BaGeSiO5 (P2_1/c), carriers: electrons; DFT-HSE06; HSE06 electron effective mass along the lightest direction 0.47 mₑ; effective mass m* of electrons along the axis of largest mass from the HSE06 hybrid functional 0.51 mₑ; assured HSE06 electron DOS effective mass 0.48 mₑ; HSE06 conduction-band complexity factor 1; assured electron Fermi-surface complexity factor N_v*K* at the HSE06 level 1; smallest HSE06-calculated vertical energy difference between the electron band and the next band near the CB edge 0.70 eV
Cu7K40AsO16Se8 (Fmm2), carriers: electrons; DFT-HSE06; HSE06 electron effective mass along the lightest direction 0.54 mₑ; effective mass m* of electrons along the axis of largest mass from the HSE06 hybrid functional 0.97 mₑ; assured HSE06 electron DOS effective mass 0.72 mₑ; HSE06 conduction-band complexity factor 0.9; assured electron Fermi-surface complexity factor N_v*K* at the HSE06 level 0.9; smallest HSE06-calculated vertical energy difference between the electron band and the next band near the CB edge 0.11 eV